DFT results

According to r2SCAN meta-GGA, CaSn3Se4 in Pm-3m has a formation energy of -0.89 eV per atom. According to PET-MAD-S 1.6 (machine-learned potential), the Nb-Mo compound Nb2Mo3 in C2/m has a formation energy of -0.04 eV per atom. According to DFT (PBE), ScGaAl2O6 (scandium gallium aluminum oxide) in R3 has a formation energy of -2.77 eV per atom. According to DFT-LDA, GeSiN2O in Cc has a formation energy of -1.42 eV per atom.